{"formula": "Al2 Co1 Pt2 Ru1 Ti2", "sg": "C222, #21", "xc": "LDA", "remark": "doubtful: it includes the strain energy of another functional's geometry", "energy of formation [eV per atom]": -0.81}
{"formula": "Cu1 In1 Ti1 Zn1", "sg": "F-43m, #216", "xc": "HSE", "volume [Å³ per atom]": 15.9}
{"formula": "Rb3Sc2AlSb3H3", "sg": "R3", "xc": "WC", "mean electron mass [electron masses]": 1.04}
{"formula": "ZrMo2N3", "sg": "P4/mmm", "xc": "r²SCAN", "density [g/cm³]": 8.358, "mean distance to the nearest neighbour [Å]": 2.161, "lattice constant a [Å]": 3.123, "lattice constant c [Å]": 13.25, "mean distance from the Mo site to its 6 nearest neighbours [Å]": 2.204}